Calculated properties

LDA+U gives a (010)-oriented monoclinic NiS4Zr2 surface (space group Cm, monoclinic) (slab thickness = 9.1 Å) (remark: doubtful: it includes the strain energy of another functional's geometry) a surface formation energy of 1.13 J/m^2.
PBEsol gives a (10-10)-oriented hexagonal Cu2Ti surface (space group P6/mmm, hexagonal) (slab thickness = 14.5 Å) a surface formation energy of 2.37 J/m^2.
r2SCAN gives Ta(Y) in tetragonal AuOY (space group P4/nmm, tetragonal) (sublattice concentration 1/8) a substitution energy E_sub of 3.17 eV.
optB86b-vdW predicts that Y2RuNi (space group Fm-3m) has a computed band gap of 0.00 eV.
r2SCAN+SOC predicts that tetragonal BaGe2IrRu (space group I-4m2, tetragonal) has a N(E) within ~0.2 eV of EF of 0.398 states/eV per atom.
vdW-DF2 predicts that trigonal Mo2O8V (space group P-3m1, trigonal) has a net magnetic moment μ of 0.09 μB/atom.
SevenNet-l3i5 (machine-learned potential) gives monoclinic Au2BaCdMg (space group C2, monoclinic) a Debye temperature from elastic constants of 137.4 K.
MACE-MPA-0 (machine-learned potential) gives W(Ta) (next to 3 Mo and 11 Ta) in rhombohedral MoTa6 (space group R-3m, rhombohedral) (sublattice concentration 1/24) a substitution energy E_sub of 0.03 eV.
GW (G0W0 from r2SCAN) predicts that tetragonal BrCl5MnTl2 (space group I4mm, tetragonal) has a computed band gap of 2.56 eV.
SOGGA predicts that the (10-11) surface of LiCo6Ge6 (space group P6/mmm) (7.5 Å film) has a N(E) within ~0.2 eV of EF of 0.809 states/eV per atom.
r2SCAN+rVV10 gives a neutral O vacancy (3-fold site) in SiBi3O7 (space group P63) (44-atom cell, from the pure elements) a defect formation enthalpy ΔHf of -0.17 eV.
TM predicts that trigonal BGa2P3 (space group P3m1, trigonal) has a computed band gap of 0.90 eV.
HSE06 gives monoclinic Ca4IrZn (space group C2/c, monoclinic) a computed band gap of 0.00 eV.
vdW-DF-cx predicts that the (010) surface of La3NPBi (space group P21/m) (6.5 Å film) (remark: doubtful: it includes the strain energy of another functional's geometry) has a surface formation energy of 1.14 J/m^2.
r2SCAN+SOC gives trigonal PdYZn (space group P31m, trigonal) a N(E) within ~0.4 eV of EF of 0.623 states/eV per atom.
PBEsol gives Si(As) in a sheet of AsGeSe (sublattice concentration 1/12) (remark: doubtful) a net spin magnetisation per cell of 0.465 μ_B and a largest atomic spin magnetic moment of 0.034 μ_B.
r2SCAN+SOC gives Al(Ga) in orthorhombic Au3GaSr2 (space group Pmm2, orthorhombic) (sublattice concentration 1/4) a N(E) within ~0.4 eV of EF of 0.499 states/eV per atom.
MVS predicts that a sheet of LiO2Cl (space group P42/ncm) (2 layers) has a CBM effective mass of 0.90 m₀.
HSE06 predicts that Vac(O)^0 (site 2 of 2) in perovskite O3ScV (supercell of 40 atoms) has a computed widest gap in the density of states around EF of 1.232 eV, a computed HOMO-LUMO gap of 1.232 eV, a net spin magnetisation per cell of 16 μ_B and a largest atomic spin magnetic moment of 1.626 μ_B.
HISS predicts that Rh(In)^0 in tetragonal In4Pd2Rh (space group I4/mmm, tetragonal) (supercell of 28 atoms) has a N(E) within ~0.4 eV of EF of 0.328 states/eV per atom.
v2-sregTM gives a (110)-oriented tetragonal CrN5Nb4 surface (space group I4/m, tetragonal) (slab thickness = 9.7 Å) a N(E) within ~0.2 eV of EF of 0.443 states/eV per atom, a degree of spin polarisation around EF of 5.71 % and a largest atomic spin magnetic moment of 2.459 μ_B.
optB88-vdW predicts that a (010)-oriented orthorhombic Al2As3Ga surface (space group Pmn21, orthorhombic) (slab thickness = 12.1 Å) has an IP of 5.28 eV.
r2SCAN predicts that Hf(Zr) (4-fold site) in orthorhombic C2GaZr4 (space group Cmcm, orthorhombic) (sublattice concentration 1/24) has a lattice constant a of 3.421 Å, a length of lattice vector b of 11.35 Å, a length of lattice vector c of 11.87 Å, a mean distance between the dopant and its 4 nearest neighbours of 2.391 Å and a volume change per atom of -0.225 %.
r2SCAN predicts that a (10-10)-oriented trigonal Hf6In2N surface (space group P-3m1, trigonal) (slab thickness = 10.8 Å) has a workfunction of 4.14 eV.
HSE06 predicts that Rh substituting for Cu in delafossite YCuO2 (space group R-3m) (25% Rh) has a computed widest gap in the density of states around EF of 1.546 eV, a computed HOMO-LUMO gap of 1.546 eV and a net spin magnetisation per cell of 2 μ_B. Experiment gives undoped YCuO2 (phase not stated) an optical gap of 3.5 eV.
SevenNet-0 (machine-learned potential) predicts that O(N) (site 3 of 4) in tetragonal C2Hf3N4Ti3 (space group P4mm, tetragonal) (sublattice concentration 1/16) has a substitution energy E_sub of -1.24 eV.
PBEsol predicts that trigonal As2HfSb2Zr3 (space group P3m1, trigonal) has a N(E) within ~0.4 eV of EF of 0.306 states/eV per atom.
HSE06 predicts that a (10-10)-oriented rhombohedral Au4CuMg2Sn surface (space group R-3m, rhombohedral) (slab thickness = 5.3 Å) has a workfunction of 4.56 eV.
LDA gives a (001)-oriented tetragonal BH4K surface (space group P42/nmc, tetragonal) (slab thickness = 6.5 Å) an IP of 6.66 eV.
PBEsol predicts that a (100)-oriented tetragonal InKTe2 surface (space group I4/mcm, tetragonal) (slab thickness = 4.3 Å) has a surface formation energy of 0.20 J/m^2.
r2SCAN gives a neutral Si vacancy (site 6 of 8) in GeSi4C2 (space group Cm) (42-atom cell) a greatest distance moved by any host atom of 0.394 Å.
PBEsol gives a thin film exposing the (001) face of AgCu8Pt3 (~13 Å thick ({111} of the parent cubic lattice), outermost Cu replaced by Co) (remark: doubtful) a degree of spin polarisation around EF of -53.49 %.